First-principles data

An O atom (neighbours Zn at 1.98 Å (which has 4 O), In at 2.04 Å (5 O), Zn at 2.10 Å (4 O), Zn at 2.11 Å (4 O); 2.33 Å from the defect) at interstitial H (charge 0; as H on metal; nearest metals Zn at 1.7 Å, Ga at 2.4 Å, Zn at 2.5 Å, Ga at 2.8 Å and In at 3.0 Å) in a-InGaZnO4 (cooling rate 270 K/ps) was studied in HSE06 on r2SCAN geometries (remark: a learned potential made the glass; the structure isn't a minimum in HSE06; this form is never the stable one in HSE06), where its ¹⁷O isotropic hyperfine coupling constant equals -46.2 MHz, its principal ¹⁷O hyperfine coupling constant of smallest magnitude equals -23.7 MHz, its intermediate-magnitude principal component of the oxygen-17 hyperfine interaction equals -24.0 MHz and its largest-magnitude ¹⁷O A-tensor principal component equals -91.0 MHz. Within LAK on r2SCAN geometries, an O atom (neighbours Ga at 1.84 Å (which has 5 O), Ga at 1.87 Å (5 O), Ga at 1.90 Å (3 O); 3.86 Å from the defect) at an O vacancy holding one H (charge 0; as H on metal; the missing O was bonded to 3 Ga; nearest metals Ga at 1.8 Å, Ga at 2.0 Å, Ga at 2.2 Å, Ga at 3.2 Å and Ga at 3.3 Å) in amorphous-phase Ga2O3 (remark: not checked against measurements; a learned potential made the glass; this form is never the stable one in HSE06) is found to have a ¹⁷O isotropic hyperfine coupling constant of -53.8 MHz, a principal ¹⁷O hyperfine coupling constant of smallest magnitude of -45.2 MHz, an intermediate-magnitude principal component of the oxygen-17 hyperfine interaction of -45.3 MHz and a largest-magnitude ¹⁷O A-tensor principal component of -70.9 MHz. Within r²SCAN, an O atom (neighbours Ga at 1.94 Å (which has 3 O), Zn at 1.98 Å (4 O), Ga at 2.08 Å (5 O), In at 2.22 Å (5 O); 2.76 Å from the defect) at an O vacancy (charge +1; the missing O was bonded to 1 Ga and 3 Zn; nearest metals Ga at 1.7 Å, Zn at 1.7 Å, Zn at 2.2 Å, Zn at 2.6 Å and Zn at 2.9 Å) in non-crystalline In–Ga–Zn oxide with [In]:[Ga]:[Zn] = 1:1:4 (remark: not checked against measurements; a learned potential made the glass; this form is never the stable one in HSE06) is found to have a ¹⁷O isotropic hyperfine coupling constant of -24.5 MHz, a principal ¹⁷O hyperfine coupling constant of smallest magnitude of -15.1 MHz, an intermediate-magnitude principal component of the oxygen-17 hyperfine interaction of -15.3 MHz and a largest-magnitude ¹⁷O A-tensor principal component of -42.9 MHz. An O atom (neighbours Ga at 1.87 Å (which has 3 O), In at 2.23 Å (5 O), In at 2.29 Å (6 O), In at 2.32 Å (6 O); 2.68 Å from the defect) at an O vacancy (charge +1; the missing O was bonded to 2 In, 1 Ga and 1 Zn; nearest metals Ga at 1.8 Å, In at 2.0 Å, Zn at 2.4 Å, In at 2.7 Å and In at 3.6 Å) in non-crystalline In–Ga–Zn oxide with [In]:[Ga]:[Zn] = 5:1:6 was studied in LAK on r2SCAN geometries (remark: not checked against measurements; a learned potential made the glass; this form is never the stable one in HSE06), where its ¹⁷O isotropic hyperfine coupling constant equals -48.7 MHz, its principal ¹⁷O hyperfine coupling constant of smallest magnitude equals -35.4 MHz, its intermediate-magnitude principal component of the oxygen-17 hyperfine interaction equals -35.9 MHz and its largest-magnitude ¹⁷O A-tensor principal component equals -74.8 MHz.